Simulation summary

orthorhombic PbCs2PBr (Cmmm); PW91 (remark: doubtful: it includes the strain energy of another functional's geometry); formation energy: -0.63 eV/atom
cubic SnTiSr2O6 (Fm-3m); GGA-PBEsol; formation energy: -2.80 eV/atom